DFT results

Formula  Symmetry  Case  Method  Remark  Result
CaPd4Ga2Al  R-3m  neutral Ga vacancy, 32-atom cell  r²SCAN  doubtful  density of electronic states g(E) within roughly 0.4 eV on either side of the Fermi level 0.393 states/eV per atom
LaGa2Si2 (10-11) surface  #164  13.0 Å film  PBEsol  -  density of electronic states g(E) within roughly 0.2 eV on either side of the Fermi level 0.316 states/eV per atom
MgSn5Te6  C2/m  Ga substituting for Sn (site 2 of 3), 1 in 15  HSE06  doubtful: it includes the strain energy of another functional's geometry  substitution energy 0.29 eV
SrIrRh2Ga4  #166  -  BLYP  -  density of electronic states g(E) within roughly 0.2 eV on either side of the Fermi level 0.411 states/eV per atom
LuCuIn  #189  -  MACE-MPA-0 (machine-learned potential)  without LO-TO splitting  highest Γ-point phonon frequency 176 cm⁻¹
Co4Ni4CuRu5  #6  -  SevenNet-0 (machine-learned potential)  -  speed of sound (shear waves, polycrystal) 1.927 km/s; Θ_D (elastic) 283.3 K
K2Na2Ag2SbBi  Pm  -  PBEsol  -  mean atomic volume 30.3 A^3/atom
Y2CN2O2 (11-20) surface  #164  9.2 Å film  r2SCAN+rVV10  -  γ_surf 1.27 J m⁻²
ordered Mg0.5Zn0.5Ag  #225  cadmium-for-magnesium substitution, 1 in 8  HSE06  -  density of electronic states g(E) within roughly 0.4 eV on either side of the Fermi level 0.248 states/eV per atom
Ca3Al2Si2  Immm  (010) surface, 6.7 Å film  r2SCAN+rVV10  -  γ_surf 1.12 J m⁻²
ordered In0.8Al0.2P0.2Sb0.8 (100) surface  #44  8.9 Å film  r²SCAN  -  γ_surf 0.44 J m⁻²
Ag5Cu3 (100) surface  #107  3.9 Å film  HSE06  doubtful: it includes the strain energy of another functional's geometry  γ_surf 0.97 J m⁻²
CaInN  #129  -  AM05  -  computed band gap 0.00 eV
Fe2NiAs (100) surface  #82  9.1 Å film  HSE06  doubtful: it includes the strain energy of another functional's geometry  γ_surf 0.82 J m⁻²
Ba2SrZn2Ga2  #166  -  r2SCAN+rVV10  -  density of electronic states g(E) within roughly 0.4 eV on either side of the Fermi level 0.786 states/eV per atom
CaMn2NAs  #63  neutral boron at an interstitial site, 30-atom cell, from the pure elements  r²SCAN  -  E_f 2.57 eV
ordered Cs0.5Rb0.5HCl2 (100) surface  #97  3.6 Å film  HISS+SOC  -  ionisation energy 8.25 eV
BaNiO2  -  (100)-cut slab, about 14 Å thick  HSE06  -  computed direct band gap 1.550 eV
MnPt2Al4  #166  -  PBEsol  -  mean atomic volume 14.9 A^3/atom
HfTaB4 (11-20) surface  #191  6.2 Å film  r2SCAN+SOC  -  work function φ 4.71 eV
Ti7Co3  P63mc  neutral Ti vacancy (site 1 of 3), 40-atom cell, Ti-rich  MACE-MPA-0 (machine-learned potential)  -  E_f 1.89 eV
ordered W0.5Mo0.5SSe  #12  ultrathin sheet, 3 layers  rVV10  doubtful  conduction band minimum below the vacuum level 3.90 eV
Mg2PdNi  P4/mmm  Co substituting for Ni, 25% Co  PBEsol+SOC  -  density of electronic states g(E) within roughly 0.4 eV on either side of the Fermi level 0.440 states/eV per atom; total magnetization of the cell 0.221 Bohr magnetons; maximum spin magnetic moment on a single atom 0.329 Bohr magnetons; maximum absolute local orbital moment 0.024 Bohr magnetons
HfRhNiSn  F-43m  -  PBEsol  -  elastic constant C44 67.86 GPa; Poisson's ratio ν_H in the Hill approximation 0.410